Calculated properties

Within PBE+D3(BJ), ordered In0.75Ga0.25S [No. 156] is found to have a bulk modulus of 31 GPa.

Within MACE-MPA-0 (machine-learned potential), Bi2 Ni3 Sn2 [No. 8] is found to have a bulk modulus of 79 GPa.

Within LDA, Bi1 Mn1 Sn1 [No. 69] is found to have a bulk modulus of 62 GPa.

zincblende nickel(II) oxide [No. 216] was studied in GGA-PBEsol, where its bulk modulus equals 161 GPa. As measured, NiO (bunsenite, Fm-3m) has a bulk modulus of 205 GPa (single crystal, 298 K, adiabatic).

Within PET-OMAD-S (machine-learned potential), InGa6Sb7 [R3m] is found to have a bulk modulus of 46 GPa.

FeS2 (iron(II) disulfide) [No. 58] (lattice parameters set to FeSe2 values) was studied in GGA-PBE, where its bulk modulus equals 43 GPa. Experiment gives unstrained FeS2 (marcasite, Pnnm) a bulk modulus of 146.5 GPa (298 K, DAC XRD compression).

Al3 Lu1 O6 [No. 146] was studied in SevenNet-l3i5 (machine-learned potential), where its bulk modulus equals 191 GPa.

Mo1 S8 Sn3 [No. 166] was studied in MACE-MPA-0 (machine-learned potential), where its bulk modulus equals 34 GPa.

PbSe (lead(II) selenide) [No. 194] was studied in GFN1-xTB (tight binding), where its bulk modulus equals 93 GPa. Experimentally, PbSe (phase not stated) has a bulk modulus of 54.1 GPa (298 K, adiabatic).

As1 Cl1 Ti1 [No. 156] was studied in LDA, where its bulk modulus equals 39 GPa.

Co2 O1 Te1 [No. 156] was studied in PET-OMat-S (machine-learned potential) (remark: doubtful: it relaxed to a cell whose proportions differ from the given one's by over 8%), where its bulk modulus equals 65 GPa.

Within r²SCAN, B1 C1 Zr2 [No. 123] (lattice parameters set to Zr2CN values) is found to have a bulk modulus of 278 GPa.

Within MACE-MPA-0 (machine-learned potential), PtIrNi2Si4 [Pm] is found to have a bulk modulus of 177 GPa.

Within GGA-PBEsol, YAlN2 [P4/mmm] is found to have a bulk modulus of 186 GPa.

C4 Eu1 Zr1 [No. 12] was studied in SevenNet-0 (machine-learned potential) (remark: doubtful: it relaxed to a cell whose proportions differ from the given one's by over 8%), where its bulk modulus equals 104 GPa.

Co3 Cu3 Sb2 [No. 115] was studied in MACE-MPA-0 (machine-learned potential), where its bulk modulus equals 139 GPa.